DFT results

According to HSE06 hybrid DFT, an As atom on the Si dangling-bond site, back-bonded to two Si and one O, near the HfO2/Si(001) interface (0.5 Å deep in Si, interface 1, top HfO2/Si(001) interface) (remark: one site in one model; this method missed its lab check) has a one third of the trace of the 75As hyperfine tensor A, atom with the most spin, charge state -1 of 9.4 MHz.